| Formula | Symmetry | Theory | Compression modulus [GPa] |
|---|---|---|---|
| InN$_{3}$ScY | P3m1 | PBEsol | 185 |